{"compound": "ordered In₀.₁₂₅Al₀.₈₇₅N", "space_group": "Cm", "system": "interstitial Si atom (Siᵢ), an ordered alloy", "method": "hybrid DFT (HSE06)", "remark": "the guest may have taken a host atom's site", "nearest-neighbor Si-N distance (charge state +4) [Å]": 1.74}
{"compound": "hexagonal BN", "system": "Si on the N site (Si_N)", "method": "r2SCAN+rVV10", "nearest-neighbor Si-N distance (charge state +3) [Å]": 1.90, "silicon displacement from the lattice site in the +3 charge state [Å]": 1.12, "nearest-neighbor Si-B distance (charge state +1) [Å]": 1.90, "silicon displacement from the lattice site in the +1 charge state [Å]": 1.30, "nearest-neighbor Si-B distance (charge state 0) [Å]": 1.89, "silicon displacement from the lattice site in the 0 charge state [Å]": 1.16}
{"compound": "YAl₃N₄", "space_group": "Cm", "system": "Si on the Al site (Si_Al), an ordered alloy, on the 2a site with 4 N neighbours at a mean 1.96 Å", "method": "hybrid DFT (HSE06)", "nearest-neighbor Si-N distance (charge state +1) [Å]": 1.78, "silicon displacement from the lattice site in the +1 charge state [Å]": 0.14, "nearest-neighbor Si-N distance (charge state -1) [Å]": 1.81, "silicon displacement from the lattice site in the -1 charge state [Å]": 0.31}
{"compound": "ordered Sc₀.₁₂₅Al₀.₈₇₅N", "space_group": "Cm", "system": "interstitial Si atom (Siᵢ), an ordered alloy", "method": "hybrid DFT (HSE06)", "remark": "the guest may have taken a host atom's site; this charge state isn't settled", "nearest-neighbor Si-N distance (charge state +4) [Å]": 1.70, "nearest-neighbor Si-N distance (charge state +3) [Å]": 1.71}